Computed values

Q: What does r²SCAN give for tetragonal AlGa<sub>2</sub>N<sub>4</sub>Sc (space group I-4, No. 82)?
A: The harmonic mean of the directional hole effective masses is 2.652 m₀.